DFT results

According to r²SCANh, Cd3Mg8SrS12 [P1] has a cell volume per atom of 24.1 A^3/atom. According to r²SCAN+U, Mg7GeC8O24 [R-3] (non-spin-polarized) has a cell volume per atom of 9.6 A^3/atom. According to r2SCAN, SnPt5Mn [P4/mmm] has a cell volume per atom of 16.8 A^3/atom. At the r²SCAN+rVV10 level, BiAcLi [P4/nmm] shows a cell volume per atom of 29.6 A^3/atom.